DFT results

Crystal  Case  Functional  Remark  C_Q (e²qQ/h) of ¹⁷O [MHz]
amorphous InGaZnO4 (cooled at 3 K/ps)  O atom (bonded to 3 In and 1 Zn at 1.91 to 2.23 Å), defect-free, quenched sample 8  LAK on r2SCAN geometries  such values missed their lab check; a learned potential made the glass  1.22